Hf₂NbC₃ in No. 164 by DFT (r2SCAN) -> ω_log 30.3 meV, defect-free London length λ_L with the r2SCAN functional 51 nm, intrinsic coherence length ξ_0 from r²SCAN 189 nm, r2SCAN superconducting gap anisotropy on the Fermi surface 34 %, r2SCAN-calculated λ × mean-squared phonon energy 1091 meV²
Sc3BC3 in Cmcm, spin-orbit: if heavy by DFT (r2SCAN) -> ω_log 28.1 meV, λ⟨ω²⟩ (r2SCAN, with any SOC correction) 568 meV²
Ni₃Be₅ in No. 229, spin-orbit: if heavy by DFT (r2SCAN) -> ω_log 27.6 meV, λ⟨ω²⟩ (r2SCAN, with any SOC correction) 524 meV²
BaAg₃AlSi in No. 187 by DFT (PBEsol) -> ω_log 7.3 meV, London penetration depth λ_L in the clean limit 58 nm, ξ_clean 108 nm, relative spread of the superconducting gap Δ_k across the Fermi surface 76 %, λ⟨ω²⟩ 165 meV²
TiV₂C₃ in No. 12, spin-orbit: if heavy by DFT (r2SCAN) -> ω_log 32.8 meV, clean-limit London penetration depth (r2SCAN, with any spin-orbit correction) 57 nm, clean-limit coherence length (r2SCAN, with any SOC correction) 34 nm, r2SCAN Fermi-surface spread of the superconducting gap Δ_k, including any spin-orbit correction 55 %, λ⟨ω²⟩ (r2SCAN, with any SOC correction) 1362 meV²
Mg₂AlN₂ in No. 164, spin-orbit: if heavy by DFT (r2SCAN) -> ω_log 36.8 meV, λ⟨ω²⟩ (r2SCAN, with any SOC correction) 499 meV²